When the CrIr5 (110) surface (P4/mmm) (3.8 Å thick) is calculated with r²SCAN+rVV10 (remark: doubtful: the cells may be in different spin or electronic states, so their differences needn't come from the stated change), the work function Φ is 5.6 eV.
When the (11-20) surface of KCrS2 (P-3m1) (5.4 Å film) is calculated with DFT (PBEsol), the work function Φ is 3.3 eV.
When the VMo (110) surface (Pm-3m) (6.4 Å thick) is calculated with r2SCAN meta-GGA, the work function Φ is 4.8 eV.
When the Bi3AsTe3 (010) surface (P21/m) (6.5 Å thick) is calculated with r2SCAN meta-GGA, the work function Φ is 4.1 eV.
When Cl(Se) (next to 3 Ta) in a sheet of TaMoSe4 (1 out of 24) is calculated with r2SCAN meta-GGA, the work function Φ is 5.2 eV.
When the Ag4CuIn (11-20) surface (P3m1) (7.3 Å thick) is calculated with HSE12, the work function Φ is 4.1 eV.
When the (010) surface of Sc6NiZn5 (Cmmm) (20.8 Å film) is calculated with r2SCAN meta-GGA, the work function Φ is 3.9 eV.
When the Ca2Ag6Zn (10-10) surface (P-3m1) (10.1 Å thick) is calculated with PBEsol+D3, the work function Φ is 3.4 eV.
We ran HSE06 hybrid DFT on the (100) surface of Ti8Si (I4/mmm) (17.2 Å film) and found that its work function Φ is 3.7 eV.
We ran r2SCAN meta-GGA on the Fe4IrAl5 (110) surface (P4/mmm) (4.1 Å thick) and found that its work function Φ is 4.5 eV.
We ran r2SCAN meta-GGA on the Nb5Pd4Au (110) surface (P4/mmm) (3.9 Å thick) and found that its work function Φ is 4.1 eV.
We ran HSE06 hybrid DFT on Ag(Ca) in a sheet of CaMgSbI (1 out of 8) (remark: doubtful) and found that its work function Φ is 6.4 eV.
We ran r2SCAN meta-GGA on a thin (110)-oriented layer of NbRuRhAl (thickness ≈ 8 Å, Cu substituted for the outermost Al) and found that its work function Φ is 4.5 eV.
When the Ta11Nb (010) surface (Cmmm) (13.9 Å thick) is calculated with r²SCAN+SOC, the work function Φ is 4.8 eV.
We ran rev-vdW-DF2 on a sheet of MoVS4 (C2/m) (1 layer) and found that its work function Φ is 6.1 eV.
When the ordered Mg0.5Zn0.5Hf0.5Zr0.5 (110) surface (P4mm) (8.7 Å thick) is calculated with HSE06 hybrid DFT, the work function Φ is 3.7 eV.
When the MoAl4 (001) surface (I4/m) (10.5 Å thick) is calculated with HSE06 hybrid DFT, the work function Φ is 4.4 eV.
We ran DFT (PBEsol) on the (010) surface of ScInAl2N4 (C2/m) (4.6 Å film) and found that its work function Φ is 4.3 eV.
When a (100) film of YAuCuSi2 (about 10 Å thick, with Ag for the outermost Au) is calculated with vdW-DF3-opt2, the work function Φ is 4.4 eV.
We ran r²SCAN+SOC on the Ni3Sn-type La3Al (0001) surface (P63/mmc) (10.7 Å thick) and found that its work function Φ is 3.2 eV.
We ran HSE06 hybrid DFT on the SrScPt2Zn (100) surface (I-4m2) (10.4 Å thick) and found that its work function Φ is 3.4 eV.
We ran SG4 on the Ti4MoC4 (100) surface (I4/m) (13.5 Å thick) and found that its work function Φ is 3.7 eV.
We ran HSE12s on the (110) surface of C49 TiSi2 (Cmcm) (17.0 Å film) and found that its work function Φ is 3.3 eV. In the lab, TiSi2 (Fddd) shows a work function of 3.95 eV.
We ran DFT (PBEsol) on a thin (001)-oriented layer of TiCo (thickness ≈ 8 Å, Ir substituted for the outermost Co) and found that its work function Φ is 4.7 eV.